Simulation summary

## Ta2Mo in I4/mmm
DFT (r2SCAN) results
E_form: -0.2 eV per atom

## titanite-type CaAlTaO5
hybrid DFT (HSE06) results
E_form: -3.2 eV per atom

## Pb4TiO6 in Cc
hybrid DFT (HSE06) results
E_form: -1.6 eV per atom

## Mg7Ga in P-3m1, NM calculation
DFT (r2SCAN) results
E_form: 0.0 eV per atom